[DFT-HSE06] wurtzite-stannite copper zinc silicon sulfide: calculated smallest valence-to-conduction band separation at the same k-point = 2.64 eV, ρ = 3.95 g/cm^3, energy relative to competing phases = -24 meV per atom; vs experiment: smallest direct gap = 3.32 eV (wurtz-stannite, 300 K), density = 3.964 g/cm³ (orthorhombic, calculated from X-ray cell)
[DFT-r2SCAN] NaCa12Sn4SbTe18 (Cm): ρ = 4.80 g/cm^3, energy relative to competing phases = 17 meV per atom, cohesive energy per atom = 3.68 eV per atom
[DFT-r2SCAN] Fe3Mg2Ni9P7 (P-6, no. 174): elastic shear modulus = 66 GPa, E = 172 GPa
[r²SCAN, with a whole hole] YSc2PbN (P4/mmm), element: N, hole: whole (remark: may be 1 to 2 eV off in a magnet with no gap): N K-edge E0 (first inflection, FCH) = 396.9 eV, N K-edge first-peak energy with a full core hole = 397.6 eV, position of the most intense feature in the nitrogen K-edge spectrum calculated with a full 1s hole = 401.4 eV